## N8 Si1 Zr5 (space group R3̄m)
PBEsol results
V/N: 12.5 Å³/atom